DFT results

[r²SCAN] orthorhombic CeNiSnH (#62): mean Bader charge (Ce) = 1.48 e, mean Bader charge (Ni) = -0.56 e, mean Bader charge (Sn) = -0.42 e, mean Bader charge (H) = -0.51 e
[r²SCAN] monoclinic AuScS2 (#13): mean Bader charge (Au) = 0.20 e, mean Bader charge (Sc) = 1.88 e, mean Bader charge (S) = -1.04 e
[r²SCAN] orthorhombic Au3ZnGa2 (#59): mean Bader charge (Au) = -0.62 e, mean Bader charge (Zn) = 0.55 e, mean Bader charge (Ga) = 0.65 e
[r²SCAN] monoclinic Ag5Au5Zn2 (#12): mean Bader charge (Ag) = 0.14 e, mean Bader charge (Au) = -0.36 e, mean Bader charge (Zn) = 0.55 e